Q: What does DFT-LDA give for CaCrCoC2 (space group I-4m2) (120-degree spiral spin configuration) (remark: doubtful: the run may have ended in a false, metastable or unconverged electronic or spin state)?
A: The largest spin moment on one atom is 0.004 μB.

Q: What does HSE06 hybrid DFT give for Na2InNiF8 (space group P2/m)?
A: The largest spin moment on one atom is 0.910 μB.

Q: What does PBEsol+SOC give for Sr3NiO4 (space group Pm-3m) (in the Sr3PbO4 lattice)?
A: The largest spin moment on one atom is 1.458 μB and the largest orbital moment on one atom, in size is 0.291 μB.

Task: estimate the MS-PBEl result for Sr2FeNbO6 (strontium iron niobate) (space group C2/m) (+1.2% [010] uniaxial strain) (remark: not the ground state).
Answer: largest spin moment on one atom 0.990 μB

Q: What does DFT (PBEsol) give for CaCuTiH6 (space group F-43m)?
A: The largest spin moment on one atom is 0.686 μB.

Q: What does DFT-LDA give for RbCrSe2 (space group R-3m) (spins parallel)?
A: The largest spin moment on one atom is 2.978 μB.

Q: What does r2SCAN+rVV10 give for ReMo2Se4Te2 (space group P3m1) (remark: doubtful)?
A: The largest spin moment on one atom is 0.913 μB.

Task: estimate the DFT (PBEsol) result for NiB2O4 (nickel metaborate) (space group C2/c) (90-degree spiral spin configuration).
Answer: largest spin moment on one atom 1.583 μB and energy relative to the parallel start 0.580 meV per Ni atom